First-principles data

Within HISS, a Si₂Ge≡Si• defect at a HfO2/SiO2 dielectric on Si0.75Ge0.25(001) pseudomorphic to Si (0.4 Å into the Si0.75Ge0.25 from interface 1, the upper (001) face of Si0.75Ge0.25 against SiO2, total charge 0, reaction: Si-H + H′2 → Si-H′ + HH′) (remark: one path at one site in one model; more than one step, with one saddle converged; the same calculation in HSE06 missed its lab check) is found to have a forward barrier of 3.10 eV and a reverse barrier of 2.74 eV. Within optB88-vdW//rev-vdW-DF2, the HCOOH* → CHOH* + O* step on an Ru(0001) slab with 3.1 Me-amd per nm² already adsorbed (1.59 nm² cell, Me-amd: N,N'-dimethylacetamidinate) (remark: the same calculation in rev-vdW-DF2 missed its lab check on clean surfaces' barriers) is found to have an activation barrier from the adsorbed reactant of 0.85 eV and an energy of the transition state relative to the gas-phase reactant of 0.28 eV. Within DFT (r2SCAN), the nearest metal to an H on metal at an O vacancy holding two H (charge 0) in amorphous In-Ga oxide (In:Ga = 1:1) (remark: such values missed their lab check, which had only other elements; a learned potential made the glass; some sites include a lasting rearrangement of the glass) is found to have a size of the quadrupole coupling C_Q of ¹¹⁵In (mean over 7 sites where that is In) of 266 MHz, a size of the quadrupole coupling C_Q of ¹¹⁵In (lowest of 7 sites where that is In) of 173 MHz, a size of the quadrupole coupling C_Q of ¹¹⁵In (highest of 7 sites where that is In) of 442 MHz and a scatter (1σ) of the size of the quadrupole coupling C_Q of ¹¹⁵In (over 7 sites where that is In) of 97 MHz. rock salt GaN with Li on 4.17% of the cation sites and Si on 8.33% of the cation sites (stress-free, one quasi-random Ga42Si4Li2N48 cell) was studied in r²SCAN+rVV10, where its mean Bader charge of Ga equals 1.76 e, its mean Bader charge of Li equals 0.89 e, its mean Bader charge of Si equals 3.11 e and its mean Bader charge of N equals -1.83 e. Within r²SCAN with HSE06 band edges, the point defect Zr_Zn in ordered Mg0.125Zn0.875Se [F-43m] (ordered-alloy cell, site 4b, Se coordination number 4, mean interatomic distance to these Se atoms 2.47 Å) (remark: less sure for a partly filled d or f shell; the host's gap may be too narrow) is found to have a transition level above valence band (+2/+1) of 1.43 eV, a transition level below conduction band (+2/+1) of 1.06 eV, a transition level above valence band (+1/0) of 2.20 eV and a transition level below conduction band (+1/0) of 0.29 eV. Within PBEsol on r²SCAN geometries, the point defect Na_Ru in Ru2Al3 [I4/mmm] (chemical potentials bounded by the elemental phases or spontaneous vacancy formation, competing compounds not considered) (remark: not checked against measurements) is found to have a solution energy (Ru-rich, Na from bulk Na) of 3.39 eV and a solution energy (Al-rich, Na from bulk Na) of 1.71 eV. Within HSE06 on r²SCAN geometries, an In atom (bonded to 5 O; 3.24 Å from the defect) at an O vacancy holding one H (charge +1; as H on metal; the missing O was bonded to 2 In and 1 Ga; nearest metals Ga at 1.8 Å, In at 2.1 Å, In at 2.6 Å, In at 3.2 Å and In at 3.7 Å) in amorphous InGaZnO_x (In/Ga/Zn molar ratio 3/1/1) (remark: such values missed their lab check, which had only other elements; a learned potential made the glass) is found to have a quadrupole coupling C_Q of ¹¹⁵In of -173 MHz. Within hybrid DFT (HSE06), the point defect Se_O in alpha-aluminum(III) oxide [R-3c] (charge +1, spin 1/2, about C2 symmetry, nucleus: Al with 6 O at 1.85 to 2.04 Å, 4.74 Å from the atom with the most spin, mean of 2 alike) (remark: this charge is never the stable one; the isotropic part lacks core polarization) is found to have a principal ²⁷Al hyperfine value (smallest in size) of 3.58 MHz, a principal ²⁷Al hyperfine value (middle in size) of 3.61 MHz and a principal ²⁷Al hyperfine value (largest in size) of 7.15 MHz. Within DFT-PBEsol, amorphous Ni72Al18C10 (a-Ni72Al18C10) (melt-quenched, aligned starting moments) (remark: some light atoms bonded to each other; a learned potential made the glass) is found to have a density of states at the Fermi level of 0.71 states/(eV atom). Within DFT (r2SCAN), the Fe_Ga–Li_i center in wurtzite gallium mononitride (lowest-energy structure taken separately for each charge) (remark: not checked against measurements) is found to have a lowest principal value of the elastic dipole (positive if it expands the crystal) (charge 0) of 7.2 eV, a middle principal value of the elastic dipole (positive if it expands the crystal) (charge 0) of 8.9 eV and a highest principal value of the elastic dipole (positive if it expands the crystal) (charge 0) of 9.7 eV. Within DFT (r2SCAN), an O atom (bonded to 2 Ga and 1 Zn; to 3 Ga without the defect; 2.01 Å from the defect) at an O vacancy (charge +2; the missing O was bonded to 1 Ga and 3 Zn; nearest metals Ga at 2.1 Å, Zn at 2.7 Å, Zn at 2.8 Å, Zn at 2.9 Å and Ga at 3.2 Å) in amorphous Ga-Zn mixed oxide with a molar Ga-to-Zn ratio of 1:1 (remark: such values missed their lab check; a learned potential made the glass; includes a lasting rearrangement of the glass) is found to have a quadrupole coupling C_Q of ¹⁷O of 5.84 MHz and a field-gradient asymmetry η of 0.26. Ta migration by the vacancy mechanism in MoN [Pnma] (on Mo's site, paired with a vacancy of Mo, axes b < c < a) was studied in RPBE on r²SCAN geometries (remark: not checked against measurements; the perfect host can distort, which makes this less sure), where its solute-vacancy binding energy (positive if they attract) equals 0.28 eV.